Computed values

According to GGA-PBEsol, the band of the Si-O stretch of OH bonded to Si (mixed with the motion of the slab's own bonds; the higher in wavenumber of 2 such; 2 modes per cell) at the reacting site after the step Ru(chd)(CO)3 → Ru(chd)(CO)2* + CO (chd = 1,3-cyclohexadiene) on α-cristobalite SiO2(101) slab bearing 4.9 single silanols (≡Si-OH) per square nanometer of surface (cell covering 1.6 square nanometres) (remark: not checked against measurements; the product may have lower forms) has an infrared intensity I⊥ (per cell, field perpendicular to the surface plane) of 78 km/mol.